Simulation summary

| Crystal | Space group | Theory | Result |
|---|---|---|---|
| C12H18 | R-3, No. 148 | r2SCAN+rVV10 shifted to the HSE06 gap | refractive index at long wavelengths 1.74; electronic permittivity 3.01; refractive index at 589 nm 1.77; birefringence at long wavelengths 0.248; birefringence at 589 nm 0.283; Abbe number 27 |
| Sc3Co | P212121, No. 19 | DFT-r2SCAN | electrons per atom (filled shells, Sc 3d) 1.9; band centre from the Fermi level (filled shells, Sc 3d) -1.34 eV; electrons per atom (filled shells, Co 3d) 8.0; band centre from the Fermi level (filled shells, Co 3d) -1.77 eV |
| La5Co19 | R-3m | DFT-r2SCAN | energy of formation 0.06 eV per atom |
| PbNbS2 | P63/mmc | DFT-r2SCAN | reflectance (450 nm) 42 %; reflectance (550 nm) 40 %; reflectance (633 nm) 37 %; reflectance (650 nm) 36 % |
| CaRh2Ge | P63/mmc, No. 194 | DFT-r2SCAN | width of hyperbolic range 0.00 eV; mean interband ε2 from 800 to 2500 nm 39 |
| Hf2TiNi3PdAs4 | Pm, No. 6 | DFT-r2SCAN | field gradient Vzz (Ti) -1.82 ×10²¹ V/m²; field gradient's asymmetry (Ti) 0.58; quadrupole coupling size (Ti) 10.8 MHz; highest NQR line (Ti) 2.24 MHz |
| CaCu2In2 | C2/m, No. 12 | DFT-r2SCAN | permittivity at 633 nm (ε1) -8.7; permittivity at 633 nm (ε2) 11 |
| ScHfRu2 | Fm-3m, No. 225 | DFT-r2SCAN | mean Bader charge (Sc) 1.52 e; mean Bader charge (Hf) 1.49 e; mean Bader charge (Ru) -1.50 e |
| CuPt2RhO6 | Cmmm, No. 65 | DFT-r2SCAN | volume 11.1 Å³ per atom |
| Pm4SmN5 | I4 | r2SCAN shifted to the HSE06 gap | refractive index at 589 nm (across c) 2.76; refractive index at 589 nm (along c) 2.84 |
| BaScOsO6 | P312, No. 149 | DFT-r2SCAN | mean Bader charge (Ba) 1.71 e; mean Bader charge (Sc) 2.10 e; mean Bader charge (Os) 2.77 e; mean Bader charge (O) -1.10 e |
| RbB3O5 | P212121, No. 19 | DFT-r2SCAN | elastic constant (C11) 33.2 GPa; elastic constant (C12) 2.9 GPa; elastic constant (C13) 25.2 GPa; elastic constant (C22) 80.4 GPa; elastic constant (C23) 13.0 GPa; elastic constant (C33) 37.4 GPa |